DFT results

Calculations on MgCd5S4Se2 in Cm with optB88-vdW (remark: doubtful: it includes the strain energy of another functional's geometry) yield a ΔHf of -0.82 eV atom⁻¹.
With PBEsol, we obtain for B2 TiAl in Pm-3m a mean atomic volume of 15.7 Å³ per atom.
Calculations on Li2RbCsTe2 in P4mm with PBEsol (remark: without LO-TO splitting) yield an ω_max(Γ) of 316 cm^-1.
Calculations on Al5GaN3As3 in P3m1 with PBEsol yield a ΔHf of -0.53 eV atom⁻¹.
With r2SCAN, we obtain for In4GeP2S in I-42m a frequency of the lowest Γ-point optical mode (negative values denote imaginary frequencies) of 60.48 cm^-1.
Calculations on WGe2 in I4/mmm (+1.5% [100] uniaxial strain) with PET-OMAD-S (machine-learned potential) yield a mean atomic volume of 15.0 Å³ per atom.
Calculations on YScN2 in Pmmn with PET-OMAD-S (machine-learned potential) yield a mean atomic volume of 12.7 Å³ per atom.
With PBEsol, we obtain for Ir7Hf in Fm-3m a mean atomic volume of 14.6 Å³ per atom.